- wurtzite GaN (P63mc), Mg on Ga's site next to Mn on Ga's site, charge 0, spin 3/2, about Cs symmetry, nucleus: Ga with 4 N at 1.93 to 2.01 Å, 3.18 Å from the atom with the most spin: PBEsol on HSE06 geometries (remark: the isotropic part lacks core polarization) isotropic ⁶⁹Ga hyperfine coupling a 17.7 MHz, axial ⁶⁹Ga hyperfine coupling b (A∥ = a + 2b) 1.05 MHz
- monoclinic Ga₂O₃, Li_Ga–V_O pair, charge +2, spin 1, on the Ga site with 4 O at a mean 1.84 Å and the O site with 3 Ga at a mean 1.91 Å, about Cs symmetry, nucleus: Ga with 6 O at 1.94 to 2.12 Å, 3.45 Å from the atom with the most spin, mean of 2 alike: r2SCAN on HSE06 geometries (remark: the isotropic part lacks core polarization; in a test radical the isotropic part was over 25% off the all-electron value) isotropic ⁶⁹Ga hyperfine coupling a -8.29 MHz, axial ⁶⁹Ga hyperfine coupling b (A∥ = a + 2b) 0.21 MHz
- ZB GaAs, Si_Ga–V_As pair, charge +1, spin 1/2, about Cs symmetry, nucleus: Ga with 4 As at 2.44 to 2.49 Å, 4.04 Å from the atom with the most spin: PBEsol on HSE06 geometries (remark: this charge is never the stable one; the isotropic part lacks core polarization) isotropic ⁶⁹Ga hyperfine coupling a 74.4 MHz, axial ⁶⁹Ga hyperfine coupling b (A∥ = a + 2b) 7.07 MHz
- zincblende GaP (F4̄3m), Ti_Ga center, charge -1, spin 1, about Td symmetry, nucleus: Ga with 4 P at 2.35 to 2.36 Å, 7.72 Å from the atom with the most spin, mean of 12 alike: DD-PBE0 on HSE06 geometries (remark: the isotropic part lacks core polarization) isotropic ⁶⁹Ga hyperfine coupling a 2.66 MHz, axial ⁶⁹Ga hyperfine coupling b (A∥ = a + 2b) 0.09 MHz